DFT-r2SCAN run on Ti3Rh2Au [P4/mmm] finished: unscreened Drude plasma frequency ħω_p = 4.07 eV, minimum principal-axis bare plasma energy ħω_p,min = 3.41 eV, energy of the lowest plasmon mode = 11.51 eV, localised surface plasmon Q factor (−ε1/ε2) for 633 nm light = 0.18, solar absorptivity of the opaque material = 40 %, visible light transmission (VLT) through a 10 nm film = 28 %
r2SCAN shifted to the HSE06 gap run on Nb2MgO6 [#12] finished: direct absorption edge (α = 1 μm⁻¹) = 5.53 eV, calculated excess of the optical onset over the energy gap = 0.04 eV, direct absorption edge (α = 10 μm⁻¹) = 5.79 eV, linear absorption coefficient (direct transitions, 589 nm) = 0.00 per μm, photovoltaic efficiency limit of a 0.5 μm film from direct optical transitions = 0.0 %